DFT results

According to r2SCAN meta-GGA, YMgAl4 (P63mc) has a modulus of rigidity of 31 GPa and an E of 82 GPa. At the r2SCAN+rVV10 level, AgBiSe$_2$ (P-3m1) shows a modulus of rigidity of 18 GPa and an E of 51 GPa. At the r2SCAN+rVV10 level, CsAl$_2$F$_7$ (P6/m) shows a modulus of rigidity of 32 GPa and an E of 79 GPa. At the DFT (PBE) level, Tb3Ta2B10 (P6/mmm) shows a modulus of rigidity of 198.9 GPa and an E of 455 GPa. At the r2SCAN meta-GGA level, Ba$_2$Rh$_9$Cd$_2$In$_6$ (R-3m) shows a modulus of rigidity of 52 GPa and an E of 135 GPa. According to r2SCAN meta-GGA, LaYMg$_4$Si$_4$ (P4/mmm) (spin-paired calculation) has a modulus of rigidity of 50 GPa and an E of 122 GPa. According to r2SCAN meta-GGA, Zr$_2$BeSiS (P-6m2) has a modulus of rigidity of 98.7 GPa and an E of 239 GPa. According to r2SCAN meta-GGA, HfHg$_3$ (Pm-3m) has a modulus of rigidity of 26 GPa and an E of 72 GPa. At the r2SCAN meta-GGA level, MoNiAs (P-62m) shows a modulus of rigidity of 82 GPa and an E of 219 GPa. According to DFT (PBE), Nb$_2$B$_3$ (Cmcm) has a modulus of rigidity of 211 GPa and an E of 506 GPa. At the r2SCAN meta-GGA level, BeO (Fm-3m) shows a modulus of rigidity of 159 GPa and an E of 397 GPa. In the lab, BeO (P63mc) shows a Young's modulus of 345 GPa (ceramic, 99.5% pure). In the lab, BeO (bromellite, P63mc) shows a shear modulus of 161.8 GPa (ultrasonic). At the r2SCAN meta-GGA level, ZrIrBe (P-62m) shows a modulus of rigidity of 103.5 GPa and an E of 264 GPa. According to r2SCAN meta-GGA, ScTiSe$_2$ (P-3m1) has a modulus of rigidity of 52 GPa and an E of 129 GPa. At the DFT (PBE) level, LaB$_8$ (R-3m) shows a modulus of rigidity of 132 GPa and an E of 327 GPa. According to r2SCAN meta-GGA, Li2CdSi (F-43m) has a modulus of rigidity of 40 GPa and an E of 96 GPa. At the r2SCAN meta-GGA level, Cr$_2$CoIr$_2$B$_4$ (Cmmm) shows a modulus of rigidity of 141 GPa and an E of 357 GPa. At the r2SCAN meta-GGA level, Zr2NiSb3 (P-4m2) (no spin) shows a modulus of rigidity of 38 GPa and an E of 102 GPa. According to r2SCAN meta-GGA, Na$_2$ZnH$_4$ (Fddd) has a modulus of rigidity of 13 GPa and an E of 33 GPa. According to r2SCAN meta-GGA, GdAu2 (I4/mmm) has a modulus of rigidity of 33.4 GPa and an E of 90 GPa. According to r2SCAN meta-GGA, Na$_2$CaCl$_4$ (Imma) has a modulus of rigidity of 6.4 GPa and an E of 17 GPa. According to r2SCAN meta-GGA, NaBiAl$_2$O$_6$ (R3) has a modulus of rigidity of 89 GPa and an E of 226 GPa. At the r2SCAN meta-GGA level, LaIr2B2 (I4/mmm) shows a modulus of rigidity of 94 GPa and an E of 233 GPa. At the r2SCAN meta-GGA level, Eu$_2$Ir$_5$P$_2$ (R-3m) shows a modulus of rigidity of 89 GPa and an E of 229 GPa. At the r2SCAN meta-GGA level, tetragonal PbTiO3 (P4mm) shows a modulus of rigidity of 44 GPa and an E of 110 GPa. Experimentally, PbTiO3 (P4mm) has a Young's modulus of 81 GPa (298 K).